{"formula": "hydrogenated amorphous silicon, with 10% H (modelled as H12Si108)", "case": "reaction Si-Si + HCl → Si-Cl + H-Si of one molecule with one Si-Si bond, at one 2.29 Å bond picked as typical, with the attacked Si bonded to 1 H and 3 Si, and the leaving Si to 4 Si at angles of 103°, 113° and 123° to the bond, before the molecule comes", "xc": "r2SCAN+rVV10", "remark": "a learned potential made the glass", "Bader charge of the attacked Si [e]": 0.36, "Bader charge of the leaving Si [e]": -0.02}
{"formula": "phosphosilicate glass with one P to eight Si (modelled as Si32P4O74)", "case": "reaction Si-O + CH3OH → Si-OCH3 + H-O of one molecule with one Si-O bond, at one 1.62 Å bond picked as typical, with the attacked Si bonded to 4 O, and the leaving O to 2 Si at an angle of 131° to the bond, at the transition state", "xc": "r2SCAN+rVV10", "remark": "the glass is a bond-switching model", "Bader charge of the attacked Si [e]": 3.25, "Bader charge of the leaving O [e]": -1.51, "Bader charge of the molecule's O [e]": -1.33, "Bader charge of the transferred H [e]": 0.64}
{"formula": "amorphous organosilicate dielectric (SiCOH) averaging 0.33 methyl groups per silicon atom (simulated as Si₃₀C₁₀O₅₅H₃₀)", "case": "reaction Si-CH3 + H2S → Si-SH + CH4 of one molecule with one Si-CH3 bond, product configuration for a single 1.84 Å bond chosen for a low saddle-point energy, initial neighbours 3 O and 1 C for the attacked Si, 3 H and 1 Si for the leaving C, angles to the bond at the latter 109°, 111° and 112°", "xc": "r2SCAN+rVV10", "remark": "the glass is a bond-switching model", "Bader charge of the attacked Si [e]": 3.14, "Bader charge of the molecule's S [e]": -0.65}
{"formula": "amorphous SiOCN containing 11 atomic percent hydrogen (modeled as Si₄₀O₄₀N₁₈C₁₀H₁₄)", "case": "reaction Si-O + CH3OH → Si-OCH3 + H-O of one molecule with one Si-O bond, one 1.63 Å bond screened for a low transition-state energy, first shell of attacked Si: 4 O, of leaving O: 2 Si at 156° from the bond, before the molecule is introduced", "xc": "r2SCAN+rVV10", "remark": "the glass is a bond-switching model", "Bader charge of the attacked Si [e]": 3.26, "Bader charge of the leaving O [e]": -1.63}